compound	space group	case	theory	result
W₂ScYC₃	Cm	-	r²SCAN	heat of formation -0.44 eV per atom
Rb3Sr2PaO6	C2/m	-	r²SCAN	hole effective mass at 9 degrees from the direction perpendicular to the ab plane 3.0 m_e; hole mass 9° off the a-axis 5.0 m_e; mh* along b 5.3 m_e
Heusler FeCo₂Ge	-	-	r²SCAN	Drude plasma frequency 5.92 eV; √⟨v_F²⟩ 10.1 ×10⁵ m/s; product of electrical resistivity ρ and carrier mean free path λ 14.3 ×10⁻¹⁶ Ω m²; degree of spin polarization of the current 100 %
Ti5Ru4Pd	P4/mmm	-	r²SCAN	ε2 at 3 eV excluding the intraband (Drude) term 26; ε2 at 5 eV excluding the intraband (Drude) term 13
GaPd₆Mg	Cmmm	-	r²SCAN	ε2 at 0.5 eV excluding the intraband (Drude) term 86; ε2 at 0.75 eV excluding the intraband (Drude) term 56; ε2 at 1 eV excluding the intraband (Drude) term 34; ε2 at 1.25 eV excluding the intraband (Drude) term 22; ε2 at 1.5 eV excluding the intraband (Drude) term 21; ε2 at 2 eV excluding the intraband (Drude) term 20
Tl2PbCuCl6	I4mm	-	HSE	calculated energy gap 0.22 eV
VCsF₃	Pm3̄m	-	r²SCAN+U shifted to the HSE06 gap	refractive index n (λ → ∞) 1.60; electronic dielectric constant 2.56; refractive index at a wavelength of 589 nm 1.61; Abbe coefficient 74; energy at which direct absorption first reaches 1 per micrometre 5.14 eV; calculated E_onset − Eg 0.23 eV
Ta3FeRu4	Pmmm	-	r²SCAN	Fe-site μ_spin magnitude (incl. SOC) 3.20 μ_B
ZnBa₅	C2/m	-	r²SCAN	N(EF) 1.00 per eV per atom
Ni₃Cs₂S₄	P6₃/mmc	-	r²SCAN+rVV10	occupation n_5p per Cs atom 6.0; cesium 5p band centre (filled states only, valence band top at zero) -8.91 eV; occupation n_3d per Ni atom 8.7; nickel 3d band centre (filled states only, valence band top at zero) -1.51 eV; occupation n_3p per S atom 4.8; sulfur 3p band centre (filled states only, valence band top at zero) -3.66 eV
Tb₃WO₉B	P6₃	-	r²SCAN	K/μ 2.09; longitudinal speed of sound 5.33 km/s; transverse sound velocity 2.88 km/s; Debye sound velocity vD 3.21 km/s; TD 419 K; lower limit of lattice thermal conductivity 1.2 W m-1 K-1
AgSb₄Te₇	P3̄m1	antimony-121 Mössbauer spectra	r²SCAN+rVV10	average Mössbauer isomer shift (IS) referenced to InSb -5.52 mm/s